PBE gives the (10-10) face of WZ aluminium arsenide (13.9 Å film) an electron affinity of 3.68 eV. Experimentally, AlAs (F-43m) has an electron affinity of 3.5 eV (approximate value).
PBEsol gives InAl2P2As (space group P3m1) a lattice parameter along the a axis of 4.013 angstrom and a lattice parameter c of 9.828 angstrom.
PBEsol gives neutral Li_{i} in rhombohedral ordered Cd0.2Mg0.8Se0.2Te0.8 (space group R-3m) (30-atom cell, from the pure elements) a formation enthalpy of -0.82 eV.
r2SCAN+D4 gives tetragonal ordered GaP0.5Sb0.25As0.25 (space group I-4) a calculated maximum bandgap in the neighbourhood of the Fermi energy of 1.172 eV and a calculated energy separation between the highest filled and lowest empty states of 1.172 eV.
r2SCAN gives Hf_{Ti} in C54 titanium digermanide (25% Hf) an electronic DOS in a window of about ±0.4 eV centered on the Fermi energy of 0.342 states/eV per atom.
r2SCAN+D3(BJ)-ATM gives the (0 1 0) face of monoclinic lanthanum orthotantalate (LaTaO4) (space group P2/c) (17.0 Å film) a surface energy σ of 0.84 J/m².
GFN1-xTB (tight binding) gives As_{S} (site 5 of 6) in trigonal WTiMoS6 (space group P3m1) (4.17% As) (remark: doubtful: it relaxed to a cell whose proportions differ from the given one's by over 8%) an electronic DOS in a window of about ±0.4 eV centered on the Fermi energy of 0.547 states/eV per atom.
PBE+D3(BJ) predicts that an isolated sheet of monoclinic BiSb3SeTe5 (space group Cm) (2 layers) has a mean nearest-neighbour distance of 2.970 angstrom, a thickness t measured between outermost atomic centres of 17.46 angstrom and a mean spacing of neighbouring layers of 9.976 angstrom.
PBE gives rhombohedral TlIn (space group R-3m) an electronic DOS in a window of about ±0.2 eV centered on the Fermi energy of 0.496 states/eV per atom and a mean Fermi velocity ⟨v_F⟩ of 11.45 10⁵ m/s.
PBE predicts that the (1 1 1) face of cubic NiCu2 (space group Fm-3m) (19.0 Å film) has a surface energy σ of 1.03 J/m².
PBEsol predicts that neutral V_{Ga} in CuAu-ordered Ga0.5Al0.5N (32-atom cell) has an average nearest-neighbor outward relaxation at the defect site of 0.170 angstrom and a greatest distance moved by any host atom of 0.170 angstrom.
PBE gives an isolated sheet of monoclinic GeSb2Se2Te2 (space group Cm) (1 layer) (remark: doubtful) an IP of 5.58 eV.
PBE gives W_{Mo} (site 2 of 2) in hexagonal molybdenum mononitride (MoN) (space group P63/mmc) (1 in 16) a substitution energy E_sub of 0.54 eV.
SevenNet-0 (machine-learned potential) predicts that Ta2NbVO8 (space group C222) has a bulk modulus B_0 of 134 GPa.
PBE gives the (1 0 0) face of tetragonal CaAg2P2 (space group I4/mmm) (8.4 Å film) a work function φ of 3.67 eV.
PBEsol predicts that the (1 0 0) face of tetragonal RuPd2NiGe2 (space group P4/nmm) (3.6 Å film) has a surface energy σ of 1.61 J/m².
PBEsol gives TiPtSi2 (space group Pmn21) a cell volume per atom of 14.2 Å³ per atom.
revPBE+D3(BJ) gives the (11-20) face of trigonal Al2NP (space group P3m1) (5.2 Å film) an IP of 5.44 eV.
TPSS predicts that the (0 0 1) face of monoclinic hafnium(IV) oxide (space group P21/c) (7.8 Å film) (remark: doubtful: it includes the strain energy of another functional's geometry) has a surface energy σ of 1.52 J/m².
r2SCAN gives a neutral Ta-on-Nb antisite in Ta3Nb2C5 (space group C2/m) (30-atom cell) an electronic DOS in a window of about ±0.4 eV centered on the Fermi energy of 0.311 states/eV per atom.
PET-OMat-S (machine-learned potential) predicts that the (1 1 0) face of tetragonal HfTaC2 (space group P4/mmm) (6.8 Å film) has a surface energy σ of 1.47 J/m².
PET-MAD-S 1.6 (machine-learned potential) gives AlIn3 (space group Pm-3m) a cell volume per atom of 23.5 Å³ per atom.
vdW-DF-cx gives the (1 0 0) face of orthorhombic cobalt monoboride (CoB) (space group Pnma) (10.2 Å film) a calculated band gap E_g of 0.00 eV. Experiment gives bulk CoB (Pnma) a band gap of 0 eV (a metal, no gap).
PBEsol gives the (11-20) face of rhombohedral ordered InP0.2As0.2Sb0.6 (space group R3m) (8.9 Å film) a surface energy σ of 0.43 J/m².